Calculated properties

formula	case	functional	remark	stable charge with the Fermi level at the VBM of Ge [e]	stable charge with the Fermi level at the CBM of Ge [e]
V_O–F complex near the Ge(001)/GeO2 interface	in the amorphous GeO2, 0.4 Å away from interface 1	HISS	one site in one model; shallow levels aren't counted	1	-1
V_O–H complex near the Ge(001)/Al2O3 interface	depth 0.4 Å into a-Al2O3 above interface 1, the upper Ge(001) face	TASK	one site in one model; shallow levels aren't counted; includes a wider rearrangement of the stack; its rebonding leaves an atom further out short of a bond	1	-1